Calculated properties

When the band of the symmetric C-H stretch of CH3 bonded to Si (8 modes per cell) on α-cristobalite SiO2(101) with 4.9 Si-CH3 per nm² (1.6 nm² cell) is calculated with rev-vdW-DF2 (remark: not checked against measurements), the infrared intensity (per cell, field normal to the surface) is 9.6 km/mol.

We ran rev-vdW-DF2 on the band of the umbrella of CH3 bonded to Si (one mode per cell) at the reacting site after the step SiH3CH3(g) → SiH2CH3* + H* (at an adatom and the nearest rest atom (bare Si and bare Si)) on clean Si(111)-2×2 with adatoms (1.5 nm² surface cell) (remark: not checked against measurements; the product may have lower forms) and found that its infrared intensity (per cell, field normal to the surface) is 1.8 km/mol.